Relaxed structures from a DFT study of these cases:
- H2 adsorbed on Cu2O(100) with 5.6 bridging OH per nm² (a model of copper's native oxide), carrying the product of O-H* + MoF6 → O-MoF5* + HF
- the reaction MoF5* + H2 → MoHF4* + HF on Cu2O(100) with 5.6 bridging OH per nm² (a model of copper's native oxide), carrying the product of O-H* + MoF6 → O-MoF5* + HF

They can include metastable forms and reference structures, such as a clean host or a free molecule. Learned potentials proposed many of the starting structures, and made any amorphous part.

A slab (Cu64F5H15MoO40), relaxed in r2SCAN+rVV10 with the first 56 atoms held:
125
Lattice="11.9648 0 0 0 11.9648 0 0 0 27.5" pbc="T T F"
H 2.984 0.804 6.008
H 8.967 0.816 6.012
H 5.975 3.802 6.002
H 11.955 3.81 6.005
H 2.991 6.791 6.003
H 8.97 6.787 6
H -0.001 9.783 6.015
H 5.982 9.79 6.003
O 5.976 2.989 6.521
O 11.957 2.994 6.521
O 2.989 5.976 6.522
O 8.971 5.975 6.521
O 5.98 8.975 6.521
O 11.962 8.967 6.53
O 2.984 11.954 6.526
O 8.966 11.963 6.525
Cu 1.565 0.014 7.71
Cu 4.402 0.014 7.711
Cu 7.549 0.019 7.712
Cu 10.384 0.017 7.71
Cu 1.411 3.013 7.706
Cu 4.558 3.011 7.706
Cu 7.394 3.013 7.707
Cu 10.54 3.014 7.707
Cu 1.57 6.001 7.706
Cu 4.406 5.999 7.708
Cu 7.552 5.999 7.706
Cu 10.388 6.001 7.708
Cu 1.416 8.988 7.714
Cu 4.563 8.997 7.706
Cu 7.397 8.995 7.708
Cu 10.542 8.988 7.713
O 5.975 0.001 8.656
O 2.984 2.988 8.651
O 8.967 2.99 8.653
O 5.98 5.982 8.652
O 11.962 5.983 8.652
O 2.992 8.972 8.655
O 8.968 8.971 8.656
O 11.957 11.963 8.655
Cu 2.983 1.487 9.714
Cu 5.978 1.505 9.71
Cu 8.969 1.488 9.714
Cu 11.958 1.503 9.708
Cu 2.985 4.491 9.708
Cu 5.98 4.481 9.716
Cu 8.97 4.493 9.71
Cu 11.96 4.482 9.714
Cu 2.989 7.469 9.715
Cu 5.978 7.486 9.708
Cu 8.969 7.469 9.718
Cu 11.961 7.485 9.71
Cu 2.986 10.476 9.71
Cu 5.977 10.464 9.718
Cu 8.969 10.476 9.71
Cu 11.958 10.46 9.715
O 5.988 2.99 10.79
O 11.932 2.989 10.787
O 3.057 5.977 10.781
O 8.925 5.978 10.789
O 5.991 8.97 10.791
O 11.915 8.971 10.79
O 2.998 11.962 10.792
O 8.962 11.962 10.792
Cu 4.485 2.965 11.843
Cu 1.529 5.983 11.795
Cu 10.456 5.982 11.803
Cu 4.483 8.986 11.842
Cu 1.495 0.009 11.852
Cu 10.449 0.009 11.876
Cu 1.467 2.982 11.854
Cu 7.456 3.005 11.892
Cu 10.444 3.004 11.875
Cu 4.517 5.977 11.9
Cu 7.472 5.977 11.911
Cu 7.454 8.949 11.899
Cu 1.449 8.98 11.858
Cu 10.43 8.957 11.885
Cu 7.482 11.944 11.88
Cu 4.488 11.951 11.873
O 0.016 5.99 12.816
O -0.001 0.025 12.917
O 2.985 2.966 12.897
O 2.974 8.999 12.889
O 5.986 11.929 12.945
O 8.949 3.016 12.953
O 5.996 5.972 12.998
O 8.938 8.95 12.971
Cu 11.939 4.432 13.819
Cu 2.9 4.581 13.778
Cu 2.913 7.37 13.75
Cu 11.924 7.556 13.812
Cu 2.904 1.425 13.89
Cu 8.937 1.448 13.896
Cu 5.849 1.525 13.894
Cu 0.022 1.566 13.909
Cu 5.806 4.406 13.923
Cu 9.178 4.556 13.921
Cu 9.168 7.406 13.932
Cu 5.805 7.526 13.943
Cu 0.008 10.44 13.892
Cu 5.802 10.39 13.926
Cu 2.916 10.54 13.889
Cu 8.938 10.525 13.905
O 2.758 5.983 14.947
O 2.729 -0.001 15.042
O 8.835 0.009 15.034
O 5.587 2.953 15.023
O 11.858 3.018 15.003
O 11.858 8.986 14.98
O 9.315 5.977 15.069
O 5.747 8.962 15.081
H 10.175 5.984 15.521
F 0.192 6.042 15.643
H 0.616 8.865 15.622
H 9.547 0.006 15.685
H 0.585 3.149 15.676
H 4.977 8.934 15.662
H 3.376 0.019 15.756
H 6.182 2.971 15.781
F 2.012 7.983 16.468
Mo 1.943 6.044 16.614
F 1.854 4.124 16.655
F 3.534 6.04 17.593
F 0.855 6.207 18.097

A slab (Cu64F5H15MoO40), relaxed in r2SCAN+rVV10 with the first 56 atoms held:
125
Lattice="11.9648 0 0 0 11.9648 0 0 0 30" pbc="T T F"
H 2.984 0.804 6.008
H 8.967 0.816 6.012
H 5.975 3.802 6.002
H 11.955 3.81 6.005
H 2.991 6.791 6.003
H 8.97 6.787 6
H -0.001 9.783 6.015
H 5.982 9.79 6.003
O 5.976 2.989 6.521
O 11.957 2.994 6.521
O 2.989 5.976 6.522
O 8.971 5.975 6.521
O 5.98 8.975 6.521
O 11.962 8.967 6.53
O 2.984 11.954 6.526
O 8.966 11.963 6.525
Cu 1.565 0.014 7.71
Cu 4.402 0.014 7.711
Cu 7.549 0.019 7.712
Cu 10.384 0.017 7.71
Cu 1.411 3.013 7.706
Cu 4.558 3.011 7.706
Cu 7.394 3.013 7.707
Cu 10.54 3.014 7.707
Cu 1.57 6.001 7.706
Cu 4.406 5.999 7.708
Cu 7.552 5.999 7.706
Cu 10.388 6.001 7.708
Cu 1.416 8.988 7.714
Cu 4.563 8.997 7.706
Cu 7.397 8.995 7.708
Cu 10.542 8.988 7.713
O 5.975 0.001 8.656
O 2.984 2.988 8.651
O 8.967 2.99 8.653
O 5.98 5.982 8.652
O 11.962 5.983 8.652
O 2.992 8.972 8.655
O 8.968 8.971 8.656
O 11.957 11.963 8.655
Cu 2.983 1.487 9.714
Cu 5.978 1.505 9.71
Cu 8.969 1.488 9.714
Cu 11.958 1.503 9.708
Cu 2.985 4.491 9.708
Cu 5.98 4.481 9.716
Cu 8.97 4.493 9.71
Cu 11.96 4.482 9.714
Cu 2.989 7.469 9.715
Cu 5.978 7.486 9.708
Cu 8.969 7.469 9.718
Cu 11.961 7.485 9.71
Cu 2.986 10.476 9.71
Cu 5.977 10.464 9.718
Cu 8.969 10.476 9.71
Cu 11.958 10.46 9.715
O 5.988 2.99 10.79
O 11.932 2.989 10.787
O 3.057 5.977 10.781
O 8.925 5.978 10.789
O 5.991 8.97 10.791
O 11.915 8.971 10.79
O 2.998 11.962 10.792
O 8.962 11.962 10.792
Cu 4.485 2.965 11.843
Cu 1.529 5.983 11.795
Cu 10.456 5.982 11.803
Cu 4.483 8.986 11.842
Cu 1.495 0.009 11.852
Cu 10.449 0.009 11.876
Cu 1.467 2.982 11.854
Cu 7.456 3.005 11.892
Cu 10.444 3.004 11.875
Cu 4.517 5.977 11.9
Cu 7.472 5.977 11.911
Cu 7.454 8.949 11.899
Cu 1.449 8.98 11.858
Cu 10.43 8.957 11.885
Cu 7.482 11.944 11.88
Cu 4.488 11.951 11.873
O 0.016 5.99 12.816
O -0.001 0.025 12.917
O 2.985 2.966 12.897
O 2.974 8.999 12.889
O 5.987 11.929 12.945
O 8.949 3.016 12.953
O 5.996 5.972 12.998
O 8.939 8.95 12.971
Cu 11.939 4.432 13.819
Cu 2.9 4.581 13.778
Cu 2.913 7.37 13.75
Cu 11.924 7.556 13.812
Cu 2.904 1.425 13.89
Cu 8.937 1.448 13.897
Cu 5.849 1.525 13.894
Cu 0.022 1.566 13.909
Cu 5.806 4.406 13.923
Cu 9.178 4.557 13.921
Cu 9.168 7.406 13.932
Cu 5.805 7.526 13.943
Cu 0.008 10.44 13.892
Cu 5.802 10.39 13.926
Cu 2.916 10.54 13.889
Cu 8.938 10.525 13.905
O 2.758 5.983 14.947
O 2.729 -0.001 15.042
O 8.835 0.009 15.034
O 5.587 2.953 15.023
O 11.858 3.018 15.003
O 11.858 8.986 14.98
O 9.316 5.977 15.069
O 5.747 8.962 15.081
H 10.176 5.984 15.521
F 0.192 6.042 15.643
H 0.617 8.865 15.622
H 9.547 0.006 15.685
H 0.586 3.149 15.676
H 4.977 8.934 15.662
H 3.377 0.019 15.756
H 6.182 2.971 15.781
F 2.013 7.983 16.468
Mo 1.944 6.044 16.614
F 1.854 4.124 16.655
F 3.535 6.04 17.592
F 0.856 6.207 18.097

A slab (Cu64F5H17MoO40), relaxed in r2SCAN+rVV10 with the first 56 atoms held:
127
Lattice="11.9648 0 0 0 11.9648 0 0 0 30" pbc="T T F"
H 2.984 0.804 6.008
H 8.967 0.816 6.012
H 5.975 3.802 6.002
H 11.955 3.81 6.005
H 2.991 6.791 6.003
H 8.97 6.787 6
H -0.001 9.783 6.015
H 5.982 9.79 6.003
O 5.976 2.989 6.521
O 11.957 2.994 6.521
O 2.989 5.976 6.522
O 8.971 5.975 6.521
O 5.98 8.975 6.521
O 11.962 8.967 6.53
O 2.984 11.954 6.526
O 8.966 11.963 6.525
Cu 1.565 0.014 7.71
Cu 4.402 0.014 7.711
Cu 7.549 0.019 7.712
Cu 10.384 0.017 7.71
Cu 1.411 3.013 7.706
Cu 4.558 3.011 7.706
Cu 7.394 3.013 7.707
Cu 10.54 3.014 7.707
Cu 1.57 6.001 7.706
Cu 4.406 5.999 7.708
Cu 7.552 5.999 7.706
Cu 10.388 6.001 7.708
Cu 1.416 8.988 7.714
Cu 4.563 8.997 7.706
Cu 7.397 8.995 7.708
Cu 10.542 8.988 7.713
O 5.975 0.001 8.656
O 2.984 2.988 8.651
O 8.967 2.99 8.653
O 5.98 5.982 8.652
O 11.962 5.983 8.652
O 2.992 8.972 8.655
O 8.968 8.971 8.656
O 11.957 11.963 8.655
Cu 2.983 1.487 9.714
Cu 5.978 1.505 9.71
Cu 8.969 1.488 9.714
Cu 11.958 1.503 9.708
Cu 2.985 4.491 9.708
Cu 5.98 4.481 9.716
Cu 8.97 4.493 9.71
Cu 11.96 4.482 9.714
Cu 2.989 7.469 9.715
Cu 5.978 7.486 9.708
Cu 8.969 7.469 9.718
Cu 11.961 7.485 9.71
Cu 2.986 10.476 9.71
Cu 5.977 10.464 9.718
Cu 8.969 10.476 9.71
Cu 11.958 10.46 9.715
O 5.987 2.99 10.79
O 11.935 2.989 10.787
O 3.05 5.977 10.781
O 8.928 5.978 10.789
O 5.987 8.97 10.791
O 11.919 8.971 10.791
O 2.999 11.962 10.792
O 8.962 11.962 10.792
Cu 4.486 2.968 11.846
Cu 1.525 5.982 11.8
Cu 10.458 5.983 11.806
Cu 4.481 8.985 11.844
Cu 1.498 0.009 11.852
Cu 10.45 0.01 11.874
Cu 1.468 2.985 11.857
Cu 7.457 3.004 11.891
Cu 10.447 3.002 11.874
Cu 4.512 5.975 11.897
Cu 7.473 5.978 11.908
Cu 1.452 8.979 11.861
Cu 7.452 8.951 11.897
Cu 10.433 8.958 11.883
Cu 7.482 11.941 11.881
Cu 4.488 11.95 11.875
O 0.015 5.989 12.824
O 0.001 0.027 12.914
O 2.986 2.971 12.9
O 2.974 8.994 12.895
O 5.987 11.927 12.946
O 8.951 3.013 12.95
O 5.994 5.973 12.991
O 8.939 8.954 12.965
Cu 11.935 4.43 13.825
Cu 2.908 4.585 13.783
Cu 2.922 7.364 13.756
Cu 11.92 7.557 13.816
Cu 2.912 1.427 13.889
Cu 8.94 1.446 13.897
Cu 5.865 1.525 13.893
Cu 0.015 1.566 13.909
Cu 5.825 4.407 13.919
Cu 9.164 4.555 13.918
Cu 9.155 7.408 13.927
Cu 5.815 7.525 13.941
Cu 0.005 10.442 13.891
Cu 5.813 10.386 13.927
Cu 2.921 10.538 13.889
Cu 8.94 10.527 13.903
O 2.743 0 15.04
O 8.84 0.008 15.036
O 5.621 2.955 15.023
O 11.848 3.015 15.007
O 2.763 5.982 14.958
O 11.85 8.99 14.981
O 9.293 5.978 15.065
O 5.766 8.959 15.082
H 10.148 5.984 15.526
F 0.193 6.044 15.644
H 0.605 8.872 15.627
H 3.398 0.02 15.748
H 9.556 0.005 15.683
H 0.574 3.142 15.68
H 4.998 8.932 15.666
H 6.232 2.974 15.769
F 2 7.981 16.485
Mo 1.939 6.044 16.62
F 1.838 4.127 16.669
F 3.533 6.034 17.592
F 0.848 6.204 18.103
H 9.873 6.546 23.25
H 10.46 6.208 23.55

A slab (Cu64F5H17MoO40), relaxed in r2SCAN+rVV10 with the first 56 atoms held:
127
Lattice="11.9648 0 0 0 11.9648 0 0 0 30" pbc="T T F"
H 2.984 0.804 6.008
H 8.967 0.816 6.012
H 5.975 3.802 6.002
H 11.955 3.81 6.005
H 2.991 6.791 6.003
H 8.97 6.787 6
H -0.001 9.783 6.015
H 5.982 9.79 6.003
O 5.976 2.989 6.521
O 11.957 2.994 6.521
O 2.989 5.976 6.522
O 8.971 5.975 6.521
O 5.98 8.975 6.521
O 11.962 8.967 6.53
O 2.984 11.954 6.526
O 8.966 11.963 6.525
Cu 1.565 0.014 7.71
Cu 4.402 0.014 7.711
Cu 7.549 0.019 7.712
Cu 10.384 0.017 7.71
Cu 1.411 3.013 7.706
Cu 4.558 3.011 7.706
Cu 7.394 3.013 7.707
Cu 10.54 3.014 7.707
Cu 1.57 6.001 7.706
Cu 4.406 5.999 7.708
Cu 7.552 5.999 7.706
Cu 10.388 6.001 7.708
Cu 1.416 8.988 7.714
Cu 4.563 8.997 7.706
Cu 7.397 8.995 7.708
Cu 10.542 8.988 7.713
O 5.975 0.001 8.656
O 2.984 2.988 8.651
O 8.967 2.99 8.653
O 5.98 5.982 8.652
O 11.962 5.983 8.652
O 2.992 8.972 8.655
O 8.968 8.971 8.656
O 11.957 11.963 8.655
Cu 2.983 1.487 9.714
Cu 5.978 1.505 9.71
Cu 8.969 1.488 9.714
Cu 11.958 1.503 9.708
Cu 2.985 4.491 9.708
Cu 5.98 4.481 9.716
Cu 8.97 4.493 9.71
Cu 11.96 4.482 9.714
Cu 2.989 7.469 9.715
Cu 5.978 7.486 9.708
Cu 8.969 7.469 9.718
Cu 11.961 7.485 9.71
Cu 2.986 10.476 9.71
Cu 5.977 10.464 9.718
Cu 8.969 10.476 9.71
Cu 11.958 10.46 9.715
O 5.99 2.99 10.79
O 11.954 2.989 10.788
O 3.039 5.977 10.782
O 8.922 5.977 10.788
O 5.981 8.97 10.791
O 11.93 8.971 10.792
O 2.991 11.962 10.791
O 8.959 11.962 10.792
Cu 1.518 5.983 11.808
Cu 10.45 5.984 11.806
Cu 1.492 0.012 11.852
Cu 10.448 0.006 11.873
Cu 1.484 2.993 11.865
Cu 4.5 2.98 11.859
Cu 7.467 2.999 11.881
Cu 10.462 2.998 11.868
Cu 4.495 5.978 11.903
Cu 7.463 5.981 11.903
Cu 1.459 8.974 11.869
Cu 4.482 8.981 11.852
Cu 7.451 8.953 11.89
Cu 10.439 8.959 11.877
Cu 7.473 11.944 11.874
Cu 4.476 11.957 11.875
O 0.004 5.991 12.827
O 11.962 0.026 12.916
O 3.001 2.997 12.914
O 8.964 3.001 12.941
O 2.979 8.98 12.909
O 5.976 11.937 12.939
O 5.981 5.981 12.985
O 8.942 8.955 12.954
Cu 11.911 4.43 13.825
Cu 2.877 4.607 13.798
Cu 2.896 7.356 13.777
Cu 11.9 7.557 13.821
Cu 2.894 1.444 13.882
Cu 8.936 1.437 13.894
Cu 5.94 1.536 13.891
Cu 11.963 1.567 13.91
Cu 5.918 4.413 13.923
Cu 9.133 4.549 13.909
Cu 9.123 7.406 13.919
Cu 5.848 7.533 13.942
Cu 5.841 10.395 13.921
Cu 11.953 10.442 13.893
Cu 2.917 10.53 13.892
Cu 8.925 10.523 13.9
O 2.708 0.006 15.013
O 8.817 0.001 15.036
O 5.798 2.964 15.041
O 11.811 3.015 15.006
O 2.719 5.987 14.99
O 11.814 8.991 14.983
O 9.238 5.974 15.057
O 5.832 8.969 15.079
H 10.086 5.98 15.53
F 0.143 6.044 15.648
H 0.56 8.871 15.64
H 6.482 2.974 15.721
H 0.53 3.147 15.686
H 5.083 8.948 15.686
H 9.522 11.954 15.694
H 3.321 0.051 15.756
F 1.925 7.977 16.525
Mo 1.877 6.041 16.643
F 1.775 4.122 16.684
H 4.119 2.026 16.77
H 3.621 1.819 17.284
F 3.456 6.028 17.639
F 0.769 6.18 18.116

A slab (Cu64F5H15MoO40), relaxed in r2SCAN+rVV10 with the first 56 atoms held:
125
Lattice="11.9648 0 0 0 11.9648 0 0 0 30" pbc="T T F"
H 2.984 0.804 6.008
H 8.967 0.816 6.012
H 5.975 3.802 6.002
H 11.955 3.81 6.005
H 2.991 6.791 6.003
H 8.97 6.787 6
H -0.001 9.783 6.015
H 5.982 9.79 6.003
O 5.976 2.989 6.521
O 11.957 2.994 6.521
O 2.989 5.976 6.522
O 8.971 5.975 6.521
O 5.98 8.975 6.521
O 11.962 8.967 6.53
O 2.984 11.954 6.526
O 8.966 11.963 6.525
Cu 1.565 0.014 7.71
Cu 4.402 0.014 7.711
Cu 7.549 0.019 7.712
Cu 10.384 0.017 7.71
Cu 1.411 3.013 7.706
Cu 4.558 3.011 7.706
Cu 7.394 3.013 7.707
Cu 10.54 3.014 7.707
Cu 1.57 6.001 7.706
Cu 4.406 5.999 7.708
Cu 7.552 5.999 7.706
Cu 10.388 6.001 7.708
Cu 1.416 8.988 7.714
Cu 4.563 8.997 7.706
Cu 7.397 8.995 7.708
Cu 10.542 8.988 7.713
O 5.975 0.001 8.656
O 2.984 2.988 8.651
O 8.967 2.99 8.653
O 5.98 5.982 8.652
O 11.962 5.983 8.652
O 2.992 8.972 8.655
O 8.968 8.971 8.656
O 11.957 11.963 8.655
Cu 2.983 1.487 9.714
Cu 5.978 1.505 9.71
Cu 8.969 1.488 9.714
Cu 11.958 1.503 9.708
Cu 2.985 4.491 9.708
Cu 5.98 4.481 9.716
Cu 8.97 4.493 9.71
Cu 11.96 4.482 9.714
Cu 2.989 7.469 9.715
Cu 5.978 7.486 9.708
Cu 8.969 7.469 9.718
Cu 11.961 7.485 9.71
Cu 2.986 10.476 9.71
Cu 5.977 10.464 9.718
Cu 8.969 10.476 9.71
Cu 11.958 10.46 9.715
O 6.003 2.99 10.791
O 11.918 2.989 10.786
O 3.052 5.977 10.778
O 8.936 5.978 10.789
O 6.004 8.971 10.79
O 11.919 8.971 10.79
O 2.995 11.962 10.793
O 8.949 11.962 10.794
Cu 1.456 2.968 11.849
Cu 4.495 2.956 11.839
Cu 1.527 5.977 11.795
Cu 10.464 5.977 11.808
Cu 4.497 8.998 11.839
Cu 7.465 3.009 11.9
Cu 10.438 3.001 11.885
Cu 4.523 5.975 11.881
Cu 7.48 5.975 11.906
Cu 7.465 8.944 11.9
Cu 1.457 8.985 11.851
Cu 10.438 8.952 11.888
Cu 1.491 11.959 11.851
Cu 4.486 11.96 11.874
Cu 7.472 11.96 11.891
Cu 10.437 11.959 11.878
O 0.022 5.977 12.825
O 2.981 2.936 12.878
O 2.984 9.016 12.879
O 11.957 11.958 12.913
O 8.95 3.016 12.972
O 5.997 5.976 12.982
O 8.949 8.936 12.974
O 5.976 11.96 12.958
Cu 2.943 4.568 13.729
Cu 2.944 7.385 13.73
Cu 11.957 4.414 13.822
Cu 11.958 7.54 13.824
Cu 2.931 1.405 13.891
Cu 8.929 1.444 13.907
Cu 0.032 1.536 13.9
Cu 5.837 1.546 13.927
Cu 5.841 4.42 13.93
Cu 9.199 4.551 13.942
Cu 9.198 7.401 13.943
Cu 5.846 7.533 13.929
Cu 0.032 10.416 13.902
Cu 5.842 10.408 13.927
Cu 2.932 10.547 13.891
Cu 8.929 10.509 13.908
O 2.826 5.976 14.897
O 11.905 2.988 14.994
O 11.906 8.964 14.998
O 8.809 11.959 15.027
O 5.816 2.985 15.069
O 9.362 5.975 15.08
O 5.825 8.969 15.068
O 2.768 11.959 15.064
H 10.22 5.976 15.535
H 0.66 3.107 15.638
F 0.274 5.975 15.65
H 0.661 8.845 15.642
H 5.069 3.017 15.679
H 5.08 8.937 15.68
H 9.493 11.96 15.707
H 3.439 11.959 15.756
F 2.043 4.038 16.525
F 2.042 7.91 16.529
Mo 2.045 5.974 16.583
F 3.673 5.973 17.505
F 0.994 5.971 18.101

A slab (Cu64F4H16MoO40, net moment 2 μB), relaxed in r2SCAN+rVV10 with the first 56 atoms held:
125
Lattice="11.9648 0 0 0 11.9648 0 0 0 30" pbc="T T F"
H 2.984 0.804 6.008
H 8.967 0.816 6.012
H 5.975 3.802 6.002
H 11.955 3.81 6.005
H 2.991 6.791 6.003
H 8.97 6.787 6
H -0.001 9.783 6.015
H 5.982 9.79 6.003
O 5.976 2.989 6.521
O 11.957 2.994 6.521
O 2.989 5.976 6.522
O 8.971 5.975 6.521
O 5.98 8.975 6.521
O 11.962 8.967 6.53
O 2.984 11.954 6.526
O 8.966 11.963 6.525
Cu 1.565 0.014 7.71
Cu 4.402 0.014 7.711
Cu 7.549 0.019 7.712
Cu 10.384 0.017 7.71
Cu 1.411 3.013 7.706
Cu 4.558 3.011 7.706
Cu 7.394 3.013 7.707
Cu 10.54 3.014 7.707
Cu 1.57 6.001 7.706
Cu 4.406 5.999 7.708
Cu 7.552 5.999 7.706
Cu 10.388 6.001 7.708
Cu 1.416 8.988 7.714
Cu 4.563 8.997 7.706
Cu 7.397 8.995 7.708
Cu 10.542 8.988 7.713
O 5.975 0.001 8.656
O 2.984 2.988 8.651
O 8.967 2.99 8.653
O 5.98 5.982 8.652
O 11.962 5.983 8.652
O 2.992 8.972 8.655
O 8.968 8.971 8.656
O 11.957 11.963 8.655
Cu 2.983 1.487 9.714
Cu 5.978 1.505 9.71
Cu 8.969 1.488 9.714
Cu 11.958 1.503 9.708
Cu 2.985 4.491 9.708
Cu 5.98 4.481 9.716
Cu 8.97 4.493 9.71
Cu 11.96 4.482 9.714
Cu 2.989 7.469 9.715
Cu 5.978 7.486 9.708
Cu 8.969 7.469 9.718
Cu 11.961 7.485 9.71
Cu 2.986 10.476 9.71
Cu 5.977 10.464 9.718
Cu 8.969 10.476 9.71
Cu 11.958 10.46 9.715
O 5.992 2.993 10.787
O 11.949 2.988 10.787
O 2.964 5.975 10.785
O 8.908 5.978 10.784
O 0.037 8.969 10.787
O 6.023 8.971 10.793
O 2.994 11.962 10.793
O 8.943 11.962 10.8
Cu 1.486 2.94 11.846
Cu 1.438 5.979 11.818
Cu 10.4 5.963 11.842
Cu 1.545 8.99 11.841
Cu 4.471 0.003 11.891
Cu 7.459 0.047 11.897
Cu 4.502 2.988 11.858
Cu 7.469 2.985 11.879
Cu 10.457 2.976 11.862
Cu 4.427 6.029 11.895
Cu 7.417 6.023 11.854
Cu 4.531 8.993 11.858
Cu 7.508 8.979 11.883
Cu 10.513 8.991 11.855
Cu 1.495 11.947 11.862
Cu 10.445 11.945 11.873
O 2.995 2.948 12.903
O 8.967 2.97 12.937
O 11.899 5.936 12.886
O 5.937 6.088 12.93
O 3.04 8.982 12.911
O 9.029 9.039 12.921
O 11.96 11.929 12.926
O 5.957 0.054 12.973
Cu 2.705 7.328 13.716
Cu 2.707 4.544 13.763
Cu 2.924 1.402 13.89
Cu 9.04 1.436 13.932
Cu 11.933 1.531 13.883
Cu 5.903 1.616 13.939
Cu 11.872 4.379 13.862
Cu 6.005 4.505 13.85
Cu 8.919 4.541 13.88
Cu 8.932 7.471 13.867
Cu 11.932 7.501 13.851
Cu 6.263 7.621 13.941
Cu 0.04 10.368 13.9
Cu 2.887 10.525 13.886
Cu 6.292 10.497 13.932
Cu 9.08 10.578 13.924
O 2.389 5.912 14.931
O 11.804 2.962 15.041
O 6.022 3.089 15.015
O 8.793 6.01 14.976
O 11.941 8.915 15.02
O 6.728 9.084 15.013
O 2.731 11.948 15.048
O 9.022 0.024 15.107
F 4.57 7.378 15.088
H 0.738 8.81 15.621
H 9.777 0.037 15.706
H 0.566 2.992 15.676
H 5.323 3.275 15.662
H 9.438 6.016 15.693
H 3.405 11.924 15.737
H 6.134 9.003 15.773
F 4.183 4.724 16.447
Mo 3.182 6.39 16.51
F 2.19 8.066 16.514
H 2.045 5.68 17.556
F 4.39 7.058 17.736
